NbSe in P-6m2, No. 187 by PBEsol -> lowest optical phonon frequency at Γ (imaginary shown as negative) 263.1 cm^-1
In2AlGaSe4 in I-42m, on the lattice of In2AlGaTe4 by HSE06 -> lowest optical phonon frequency at Γ (imaginary shown as negative) -48.14 cm^-1
CuAuSn in F-43m, No. 216, fixed CuInSn cell by r2SCAN+D3(BJ) -> theoretical band gap 0.00 eV
NaRhS2 in P-3m1, No. 164, [11-20] axis strained by +2%, remaining dimensions unchanged by r2SCAN (remark: without LO-TO splitting) -> highest Γ-point phonon frequency 320 cm^-1
MgZn4S4Te in P1, No. 1 by OFR2 -> directionally averaged hole effective mass (harmonic mean) 0.448 m₀
CaPb2SnTe4 in P2/m, No. 10 by r2SCAN -> average volume per atom 33.8 Å3/atom
RbKTe5 in Cm, No. 8 by r2SCAN -> S-wave velocity of the polycrystalline material 1.290 km s⁻¹, θ_D from the mean sound velocity 126.1 K
Ag2Sn3 in P-3m1 by r2SCAN (remark: without LO-TO splitting) -> highest Γ-point phonon frequency 128 cm^-1